TiPt2S5Se (P3m1), P replacing Se, site fraction 1/4 by r2SCAN+D3(BJ) → computed HOMO-LUMO energy gap ΔEHL 0.000 eV
chalcopyrite copper aluminum sulfide, Hg replacing Cu, with 25% mercury by SOGGA → computed largest gap near EF 0.860 eV, computed HOMO-LUMO energy gap ΔEHL 0.000 eV; vs lab value: undoped CuAlS2 (chalcopyrite, I-42d): band gap 3.35 eV
Rh3Cu5 (R-3m) by r²SCAN → DOS within ~0.4 eV of EF 0.878 states/eV per atom
Ba2TmCu3O6 (P4/mmm) by r²SCAN (remark: doubtful: it includes the strain energy of another functional's geometry) → ΔHf -2.10 eV atom⁻¹
AgHS (Ama2), (110) facet, film thickness 8.6 Å by r²SCAN → height difference between the highest and lowest nuclei in the film 8.416 angstrom, closest atom–atom distance 1.344 angstrom
OsTlO3 (R-3), neutral antisite Tl on the Os sublattice, 40-atom supercell by DFT-LDA (remark: doubtful) → total spin moment ms of the cell 0.009 μ_B, maximum spin magnetic moment on a single atom 0.002 μ_B
K2SiP2 (Ibam) by r²SCAN → ΔHf -0.61 eV atom⁻¹
Fr2ThI6 (P-3m1) by HSE → volume per atom 51.8 A^3/atom
Hg4Si3GeS4 (Cm) by GGA-PBEsol → density ρ 7.178 g/cm³, mean NN distance 2.530 angstrom, cell parameter a 10.32 angstrom, b-axis length 6.662 angstrom, β (conventional cell) 92.37 degrees, average bond length from Ge to its 3 closest atoms 2.494 angstrom
NiAuSnSb (P3m1) by HSE → DOS within ~0.2 eV of EF 0.340 states/eV per atom, mean carrier speed at the Fermi energy 8.861 10⁵ m/s
Hf2NbGa (P4/mmm), (110) facet, film thickness 9.7 Å by HISS → DOS within ~0.2 eV of EF 0.927 states/eV per atom
La2Ir3AgSb4 (C222), Ga substituting for Sb (site 3 of 3), 1 in 12 by GGA-PBEsol → DOS within ~0.4 eV of EF 0.505 states/eV per atom